Simulation summary

| Formula | Case | Theory | Remark | Result |
|---|---|---|---|---|
| AgNb0.75Sb0.25O3–CaHfO3 heterointerface on a (001) SrTiO3 substrate | - | a dielectric-dependent hybrid + SOC | this method failed a lab check: barrier for electrons | conduction-band edge of CaHfO3 above that of AgNb0.75Sb0.25O3 3.256 eV |
| InAlSb (In fraction 0.5625)–InAsSb (Sb fraction 0.25) heterointerface on a (001) In0.5Ga0.5Sb substrate | - | HSE06 + SOC | a layer has next to no gap | conduction-band edge of InAs0.75Sb0.25 above that of In0.5625Al0.4375Sb -1.138 eV; valence-band edge of In0.5625Al0.4375Sb above that of InAs0.75Sb0.25 0.125 eV; computed bandgap of In0.5625Al0.4375Sb 0.900 eV; computed bandgap of InAs0.75Sb0.25 -0.112 eV |
| GaN covered by Sc0.5Y0.5O1.09N0.27 | - | r²SCAN with hybrid band edges | a learned potential made the glass; this method failed a lab check: barrier for electrons | electron tunneling barrier 1.062 eV |
| CoSi(111) [P213]/ZrGeTe4(010) [Cmc21] | - | r²SCAN+rVV10 with HSE06 band edges | this method failed a lab check: a barrier's change between two metals on one substrate | Φ_Bn 0.33 eV; Φ_Bp 0.31 eV |
| Zr(0001) [P63/mmc]/MoN(11-20) [P63mc] | - | r²SCAN+rVV10 | - | W_sep 4.60 J m⁻²; minimum interfacial distance 2.09 Å; contact potential difference V_CPD 0.22 eV |
| Sm2O2Te(103) [I4/mmm]/AlInP2(100) [P-4m2] [zincblende (110)] interface | - | r²SCAN+rVV10 with HSE06 band edges | 4f levels left out | valence-band edge of Sm2O2Te above that of AlInP2 -0.22 eV; conduction-band edge of Sm2O2Te above that of AlInP2 -0.38 eV |
| AlP(110) [F-43m]/CuGaSe2(110) [I-42d], fit 2 | - | r²SCAN+rVV10 | - | W_sep 0.70 J m⁻²; minimum distance across the interface 2.25 Å; interface dipole energy 0.08 eV |
| Mg on InAlP2(001) | - | r²SCAN with HSE06 band edges | this method failed a lab check: a barrier's change between two contacts on one III–V crystal; this method failed a lab check: a barrier's change between two nitrides or other such compounds on Si or Ge | Φ_Bn 0.94 eV; Φ_Bp 1.29 eV |
| Na interstitial at the interface between the Si layer and the underlying Si0.75Ge0.25(001) | 2D concentration of 1.66×10¹⁴ atoms per cm² | r²SCAN | the alloy is an ordered stand-in | energy difference, bulk interstitial in Si0.75Ge0.25 minus principal interface site -0.01 eV; relative energy of the interface interstitial (main interface site as zero) 0.00 eV; energy of the interstitial configuration in the interior of silicon, measured from the primary interface site 0.15 eV |
| Dy(10-11) [P63/mmc]/InGaN2(010) [Pmc21] [wurtzite (10-10)] | - | r²SCAN+rVV10 | this method failed a lab check: work of separation | W_sep 3.20 J m⁻² |
| LaRh(111) [Cmcm]/InAs(110) [F-43m] | - | r²SCAN+rVV10 | this method failed a lab check: work of separation | W_sep 1.70 J m⁻² |
| ZnGeAs2(110) [I-42d]/AlGaAs2(112) [P-4m2] [zincblende (110)] interface, fit 2 | - | HSE | not checked against measurements | valence-band edge of ZnGeAs2 above that of AlGaAs2 0.35 eV; conduction-band edge of ZnGeAs2 above that of AlGaAs2 -0.37 eV |
| HfIr3(110) [Pm-3m]/SrGd2O4(001) [Pnma] | - | r²SCAN+rVV10 with HSE06 band edges | this method failed a lab check: a barrier's change between two metals on one substrate; 4f levels left out | Φ_Bn 1.98 eV; Φ_Bp 3.11 eV |
| Ag(001)/SiO2(110) (rutile structure) | - | r²SCAN+rVV10 | - | interfacial distance 2.15 Å |
| amorphous LaTaO4 on 4H-SiC | - | dielectric-dependent PBE0 | a learned potential made the glass | computed dielectric film band gap (E_g) 5.797 eV |
| O as an interstitial at the interface of GaAs on Ge(110) | 1.46×10¹⁴ per cm² | r²SCAN | - | energy of the interstitial configuration in the interior of germanium, measured from the primary interface site 0.22 eV; relative energy of the interface interstitial (main interface site as zero) 0.00 eV; energy difference, bulk interstitial in GaAs minus principal interface site 0.72 eV |
| Ti2Ga–ZnO(10-10) interface | - | r²SCAN with HSE06 band edges | this method failed its lab check | Φ_Bn -0.26 eV; Φ_Bp 2.76 eV |
| vertical antimonene/SnS heterostructure of monolayers | - | r²SCAN+rVV10 with HSE06 band edges | this method failed a lab check: barrier for holes | valence-band edge of SnS above that of antimonene -0.245 eV |
| Rh(001)/C(111) (diamond structure) | - | r²SCAN+rVV10 with HSE06 band edges | - | Φ_Bn 4.02 eV |
| VFeSb(110) [F-43m]/BaSrTi2O6(100) [I4mm] [perovskite (110)] interface | - | r²SCAN+rVV10 with HSE06 band edges | - | valence-band edge of VFeSb above that of BaSrTi2O6 2.78 eV; conduction-band edge of VFeSb above that of BaSrTi2O6 0.92 eV |
| Co(0001)/IrO2(110) (rutile structure) | - | r²SCAN+rVV10 | this method failed its lab check | W_sep 2.97 J m⁻²; work of adhesion (lesser of the work of separation and twice the metal surface energy) 2.97 J m⁻²; wetting angle 80 degrees |
| CuAu(101) on LaB6(111) (calcium hexaboride structure) | - | r²SCAN+rVV10 | - | W_sep 1.76 J m⁻²; work of adhesion (lesser of the work of separation and twice the metal surface energy) 1.76 J m⁻²; wetting angle 75 degrees; interfacial distance 1.89 Å |
| TaGe2(0001) [P6222]/Ga2O3(0001) [R-3c] | - | r²SCAN+rVV10 | this method failed a lab check: work of separation | W_sep 1.60 J m⁻² |
| CoAl(110)/Al-terminated LiAlO2(101) (γ-LiAlO2 structure) | - | r²SCAN+rVV10 | - | interfacial distance 1.58 Å |
| Ga2O3(10-11) [R-3c]/SrCaSi(100) [Pnma] | - | r²SCAN+rVV10 | - | W_sep 2.31 J m⁻²; minimum interfacial distance 2.18 Å; interface dipole potential 2.83 eV |
| substitutional S on the Si site at the TiSi(111)/Si(001) interface | 2D concentration of 1.12×10¹⁴ atoms per cm² | r²SCAN | a lone dopant may differ; an idealized interface; this method failed its lab check | n-type Schottky barrier height 0.35 eV; p-type SBH 0.43 eV |
| PtSeTe on SnS | - | r²SCAN+rVV10 with HSE06 band edges | - | conduction-band edge of PtSeTe above that of SnS -0.665 eV |
| crystalline Zr3ScN4 on amorphous Al2O3 | - | r²SCAN | a learned potential made the glass; this method failed its lab check | effective metal work function 3.093 eV |
| HfGe2 on CdSe(10-10) | - | r²SCAN with HSE06 band edges | this method failed a lab check: a barrier's change between two contacts on one III–V crystal; this method failed a lab check: a barrier's change between two nitrides or other such compounds on Si or Ge | Φ_Bn -0.48 eV; Φ_Bp 1.89 eV |
| Cu3Os deposited on Al2O3 | - | r²SCAN | a learned potential made the glass | work function of the separated electrode 4.201 eV; unrelaxed work of separation 1.224 J m⁻² |
| vertical SnS2/HfNBr heterostructure of monolayers | - | r²SCAN+rVV10 with HSE06 band edges | - | conduction-band edge of SnS2 above that of HfNBr -0.909 eV |
| Sb(0001) [R-3m]/LaSeF(0001) [P63/mmc] | - | r²SCAN+rVV10 | this method failed a lab check: work of separation | W_sep 0.42 J m⁻² |